Calculated properties

When palladium incorporated on the aluminum sublattice (site 2 of 2) in D022 TaAl3 (substitution level 1/27) is calculated with DFT-HSE06, the near-Fermi-level density of states (DOS, window half-width ≈ 0.4 eV) is 0.221 states/eV per atom.

When Hf7Nb13MoW7C21 in R3 is calculated with DFT-PBEsol, the near-Fermi-level density of states (DOS, window half-width ≈ 0.4 eV) is 0.345 states/eV per atom.